First-principles data

According to r²SCAN, IrIn₆O₁₂ (space group #148) has an average on-site force constant of In of 244 N/m, an average on-site force constant of Ir of 697 N/m and an average on-site force constant of O of 199 N/m.

According to r²SCAN, MoLaN₃ (space group #161) has an average on-site force constant of La of 136 N/m, an average on-site force constant of Mo of 502 N/m and an average on-site force constant of N of 222 N/m.